First-principles data

With B2GP-PLYP-D3(BJ)//ωB97X-D3(BJ), we obtain for the gas-phase dissociative electron attachment e⁻ + ClNO2 → ClNO⁻ (as loosely held pieces) + O (remark: not checked against measurements) a thermochemical threshold energy at 0 K of 0.75 eV.
With transition-state theory on r²SCAN+rVV10, we obtain for the reaction HfCp(NMe2)3 → Hf(C5H5)(NMe2)2* + NMe2* (HfCp(NMe2)3 = (cyclopentadienyl)tris(dimethylamido)hafnium) at a full inhibitor layer of trimethoxy(propyl)silane (bound by Si(nPr)(OMe)3 → SiC5H13O2* + CH2O* + ½ H2; 2.0 per nm²) on clean W(110) (1.48 nm² supercell, gas pressure 10 Pa) (remark: not checked against measurements; from a constrained structure, not a true saddle; the final products' energy is unknown; the inhibitors move aside, over an unknown barrier; with estimated vibrations) a log10 of the net rate per site in s⁻¹, ignoring competing reactions (150 °C) of -44.9, a log10 of the net rate per site in s⁻¹, ignoring competing reactions (250 °C) of -37.6 and a log10 of the net rate per site in s⁻¹, ignoring competing reactions (350 °C) of -32.7.
Calculations on an S atom (bonded to H and C, and to Al of the surface) of intact adsorbed MeSH on amorphous Al2O3 surface at a coverage of 7.2 OH per nm² (surface coverage 0.90 nm⁻²) with PBEsol ΔSCF on r²SCAN+rVV10 geometries (remark: its lab check passed, but had no case like this; one small patch, and a learned potential made the glass; the surface is metastable, as it has a lower form) yield a core-level S 2p3/2 binding energy (from the vacuum level of the adsorbate-free surface, calibrated to one measured line) of 169.57 eV.
With ωB97M-V/SMD//B3LYP-D4 with 12 explicit outer waters and a learned potential's vibrations, we obtain for the aqueous conversion of [Ag(NO3)(H2O)3] (tetrahedral, singlet, ligand bound by 1 O) to [Ag(NO3)(H2O)2] (T-shaped, singlet, ligand bound by 1 O) (balanced by liquid water; ligand, in any protonation state: nitrate) (remark: not checked against measurements; unsure by about 10 kJ/mol) a standard Gibbs energy change at 25 °C of 22.0 kJ/mol.